Calculated properties

* UNaKCl<sub>6</sub> (space group Cm): DFT (PBEsol) average distance from the U site to its 6 nearest neighbors 2.599 Å